First-principles data

With PET-OMat-S (machine-learned potential), we obtain for the (100) face of PtNiSi2 [Pmn21, No. 31] (thickness t = 5.3 Å) a surface energy per unit area of 1.47 J m-2.
With PBE, we obtain for the (110) face of cubic gallium(III) antimonide (thickness t = 13.2 Å) a surface energy per unit area of 0.45 J m-2.
Calculations on the (100) face of Si5CGe4 [Imm2, No. 44] (thickness t = 7.5 Å) with LDA (remark: doubtful: it includes the strain energy of another functional's geometry) yield a surface energy per unit area of 1.22 J m-2.
Calculations on the (11-20) face of TaWN2 [P3m1, No. 156] (thickness t = 6.1 Å) with SevenNet-l3i5 (machine-learned potential) yield a surface energy per unit area of 1.00 J m-2.
Calculations on the (101) face of dinickel boride (Ni2B) [I4/mcm, No. 140] (thickness t = 4.8 Å) with PBE+rVV10L (remark: doubtful: it includes the strain energy of another functional's geometry) yield a surface energy per unit area of 2.56 J m-2.
With MACE-MPA-0 (machine-learned potential), we obtain for the (11-20) surface of In2CS [P3m1] (7.6 Å film) a surface energy per unit area of 0.54 J m-2.
With PBEsol, we obtain for the (11-20) surface of Al2O3 [R3m] (9.0 Å film) a surface energy per unit area of 1.62 J m-2. Measurements on Al2O3 (phase not stated) find a mean surface energy of 0.905 J/m² (polycrystal).
Calculations on the (11-20) face of Al2AsBi [P3m1, No. 156] (thickness t = 12.8 Å) with PBE+D3 (remark: doubtful: it includes the strain energy of another functional's geometry) yield a surface energy per unit area of 0.46 J m-2.
With PET-MAD-S 1.6 (machine-learned potential), we obtain for the (10-10) face of wurtzite indium(III) phosphide (thickness t = 3.6 Å) a surface energy per unit area of 0.50 J m-2. Experiment gives InP (F-43m) a surface energy of 0.86 J/m² ((110) face, fracture surface energy).
With PET-MAD-S 1.6 (machine-learned potential), we obtain for the (110) face of rutile-type silicon dioxide (thickness t = 15.0 Å) a surface energy per unit area of 1.38 J m-2. In the lab, SiO2 (amorphous) shows a mean surface energy of 0.26 J/m² (296 K, total surface energy (enthalpy), heat of solution).
Calculations on the (100) face of TiW3 [C2/m, No. 12] (thickness t = 13.4 Å) with r2SCAN yield a surface energy per unit area of 3.17 J m-2.
Calculations on the (001) face of orthorhombic barium metagermanate (thickness t = 12.8 Å) with SevenNet-0 (machine-learned potential) yield a surface energy per unit area of 0.39 J m-2.